formula & system & method & remark & XPS chemical shift of Hf 4f7/2 from the substrate component [eV] \\
\hline
clean (001) face of HfO$_{2}$ in the monoclinic phase & surface Hf atom (bonded to 4 O, and to Cl of the adsorbate; 0.5 Å below the adsorbate-free surface's top heavy atom) beside reacted MoO2Cl2 (split into ClMoO2 (on Hf and O) and Cl (on Hf)), surface coverage 0.95 nm⁻² & HSE06 ΔSCF on r²SCAN+rVV10 geometries & its lab check passed, but had no case like this; the surface is metastable, as it has a lower form; other products may be lower; less sure for a transition metal in a compound & 0.18 \\